Calculated properties

r²SCAN+rVV10 run on amorphous Ta2O5 with 4.7 OH per nm², surface O atom (bonded to Ta, and to Zr of the adsorbate; accepting an H bond from O; 1.2 Å below the adsorbate-free surface's top heavy atom) beside the adsorbed product of the step O-H* + Zr(NMe2)4 → O-Zr(NMe2)3* + HNMe2, coverage 0.79 per nm² (remark: one small patch, and a learned potential made the glass; the surface is metastable, as it has a lower form; the product may have lower forms) finished: O–Ta bond length = 1.93 angstrom, interatomic distance of the O-Zr bond (substrate to adsorbate) = 1.99 angstrom, hydrogen-bond distance to the H of the donor O–H group = 2.10 angstrom